Computed values

PBEsol on r²SCAN geometries run on interstitially incorporated P in amorphous Cu50Zr50, atom relaxed after insertion at the largest voids, unweighted mean over sites (remark: the same calculation in r2SCAN missed its lab check; a learned potential made the glass; some hops end in hardly any well; single hops understate the barrier to diffusion) finished: barrier of the easiest single hop = 1.05 eV
r2SCAN run on interstitially incorporated Sn in amorphous Mo2C, atom relaxed after insertion at the largest voids, unweighted mean over sites (remark: this method missed its lab check; a learned potential made the glass; single hops understate the barrier to diffusion) finished: barrier of the easiest single hop = 1.94 eV, solution energy at the easiest hop's saddle (against bulk Sn) = 4.14 eV